DFT results

At the RPBE ΔSCF on r2SCAN+rVV10 geometries level, a surface Ru atom (bonded to 9 Ru, and to O and C of the adsorbate; level with the adsorbate-free surface's top heavy atom; one of 2 alike) beside the adsorbed product of the step W(CO)6 → W(CO)5* + CO* on clean Ru(0001) (coverage = 0.99/nm2) (remark: its lab check passed, but had no case like this; the product may have lower forms) shows a Ru 3d5/2 core-level binding energy (CLBE, Fermi-level reference, aligned to one measured peak) of 279.86 eV and a binding energy offset of the ruthenium 3d5/2 photoemission peak from the substrate's own peak of -0.13 eV.